DFT results

We ran r²SCAN on an O atom (bonded to 1 In, 1 Ga and 1 Zn; 3.27 Å from the defect) at an O vacancy (charge 0; the missing O was bonded to 1 In, 1 Ga and 1 Zn; nearest metals Ga at 1.5 Å, Zn at 1.7 Å, In at 2.3 Å, Zn at 3.0 Å and Zn at 3.2 Å) in amorphous InGaZnO4 of low density (5.24 g/cm³) (remark: not checked against measurements; a learned potential made the glass; the structure isn't a minimum in HSE06; with the core hole its sign may differ) and found that its initial-state ΔBE(O 1s) vs. the O mean in the defect-free film is -0.48 eV and its initial-state O 1s core-level shift (CLS) from the same atom's binding energy in the pristine structure is -0.06 eV.

When an O atom (bonded to 2 In and 2 Zn; 2.98 Å from the defect) at interstitial H (charge -1; as H on metal; nearest metals Zn at 1.7 Å, Zn at 2.1 Å, Ga at 2.5 Å, In at 3.2 Å and Zn at 3.4 Å) in a-InGaZnO (In:Ga:Zn = 1:3:2) is calculated with r²SCAN (remark: not checked against measurements; a learned potential made the glass; usually not the lowest form at this charge; without the cell's charged background, about 0.2 eV higher per unit of positive charge; with the core hole its sign may differ), the initial-state ΔBE(O 1s) vs. the O mean in the defect-free film is -0.16 eV and the initial-state O 1s core-level shift (CLS) from the same atom's binding energy in the pristine structure is -0.22 eV.

When an O atom (bonded to 3 In and 1 Zn; 3.77 Å from the defect) at interstitial H (charge +1; as a hydroxyl; nearest metals Zn at 2.7 Å, In at 2.7 Å, In at 2.9 Å, Zn at 3.0 Å and In at 3.2 Å) in amorphous In-Zn oxide (In:Zn = 2:1) is calculated with r²SCAN (remark: not checked against measurements; a learned potential made the glass; without the cell's charged background, about 0.2 eV higher per unit of positive charge; with the core hole its sign may differ), the initial-state ΔBE(O 1s) vs. the O mean in the defect-free film is -0.06 eV and the initial-state O 1s core-level shift (CLS) from the same atom's binding energy in the pristine structure is 0.07 eV.

When an O atom (bonded to 4 In; 2.92 Å from the defect) (the higher in shift of 2 such) at an O vacancy holding two H (charge +2; as one H on metal and a hydroxyl; the missing O was bonded to 4 In; nearest metals In at 2.1 Å, In at 2.2 Å, In at 2.3 Å, In at 2.3 Å and In at 3.4 Å) in a-InGaZnO (In:Ga:Zn = 10:1:1) is calculated with r²SCAN (remark: not checked against measurements; a learned potential made the glass; without the cell's charged background, about 0.2 eV higher per unit of positive charge; with the core hole its sign may differ), the initial-state ΔBE(O 1s) vs. the O mean in the defect-free film is 0.40 eV and the initial-state O 1s core-level shift (CLS) from the same atom's binding energy in the pristine structure is 0.13 eV.